DFT results

We ran revPBE on Rb2ZrF6 (No. 164) and found that its enthalpy of formation is -3.32 eV atom⁻¹. We ran B3LYP on KPb2Cl5 (No. 14) and found that its enthalpy of formation is -1.54 eV atom⁻¹. We ran r2SCAN, corrected for spin-orbit coupling on Pb7Bi4Se13 (No. 12) and found that its enthalpy of formation is -0.46 eV atom⁻¹. We ran MS2 on orthorhombic ZnAs and found that its enthalpy of formation is -0.11 eV atom⁻¹. We ran r²SCAN on marcasite-type OsP2 and found that its enthalpy of formation is -0.60 eV atom⁻¹. Measurements on it find a formation enthalpy of -33 kcal/mol (298 K). We ran r2SCAN+rVV10 on cubic Hf3N4 (No. 220) and found that its enthalpy of formation is -1.88 eV atom⁻¹. When KAg2PS4 (No. 121) is calculated with BEEF-vdW, the enthalpy of formation is -0.51 eV atom⁻¹. When B1 YN is calculated with vdW-DF2, the enthalpy of formation is -1.85 eV atom⁻¹. In the lab, YN (Fm-3m) shows a formation enthalpy of -71.5 kcal/mol (fcc, 298 K). When TlCl (Pm-3m) is calculated with GGA-PBE, the enthalpy of formation is -1.00 eV atom⁻¹. In experiments on it, the formation enthalpy is -204.1 kJ/mol (298 K). We ran HSE06+D3 on vacancy-ordered double perovskite Cs2SnBr6 and found that its enthalpy of formation is -1.43 eV atom⁻¹. We ran r2SCAN0 on CsMnBr3 (No. 194) and found that its enthalpy of formation is -1.80 eV atom⁻¹. We ran HSEsol on Cr3Si-type Mo3Si and found that its enthalpy of formation is -0.37 eV atom⁻¹. In the lab, it shows a formation enthalpy of -125.2 kJ/mol (single crystal, 298 K).